m-HfO₂, Hf-site Pd, net spin 1 μB at charge -3 and 0 μB at charge -4 by r2SCAN (remark: it has rearranged away from the named sites) → mass-weighted atomic displacement between the relaxed -3 and -4 charge states 13.13 amu^½ Å, largest single-atom relaxation between charge states -3 and -4 1.13 angstrom
hexagonal InN (P6₃mc, No. 186), substitutional Mg on the In site at the (10-10) IDB*, charge -1 by PBEsol on r2SCAN geometries (remark: not checked against measurements) → ΔE_seg (site adjacent to the fault plane, nearest position, negative = segregation favored) -0.052 eV
AlH(CH₃)F adsorbate on γ-phase TiAl(110) with Al termination by detailed balance with unit sticking on rev-vdW-DF2 (remark: this method missed its lab check on binding energies) → log10 k_des(200 °C) in s⁻¹ -1.8, log10 k_des(300 °C) in s⁻¹ 1.5, log10 k_des(400 °C) in s⁻¹ 3.8
gaseous RuCp(CO)2, name: dicarbonyl(cyclopentadienyl)ruthenium by ωB97M-V without VV10//ωB97X-D3(BJ) → permanent dipole moment 2.90 D